With rev-vdW-DF2, we obtain for the band of the symmetric C-H stretch of CH3 bonded to Si (one mode per cell) at the reacting site after the step SiH3CH3(g) → SiH2CH3* + H* (at neighbouring atoms of two dimers in one row (bare Si and bare Ge)) on bare Si(001)-2×1 (lateral cell size 2.4 nm²) (remark: not checked against measurements; the product may have lower forms) an infrared intensity (per cell, field normal to the surface) of 0.0 km/mol.
Calculations on the band of the rock of CH3 bonded to N (mixed with the C-C stretch of CH bonded to two C and Hf; the 2nd highest in wavenumber of 3 such; 3 modes per cell) at the reacting site after the step O-H* + HfCp(NMe2)3 → O-Hf(C5H5)(NMe2)2* + HNMe2 on (101)-oriented alpha-cristobalite SiO2 with 4.9 Q3 Si-OH surface sites per nm² (lateral cell size 1.6 nm²) with DFT-PBEsol (remark: not checked against measurements; the product may have lower forms) yield an infrared intensity (per cell, field normal to the surface) of 87 km/mol.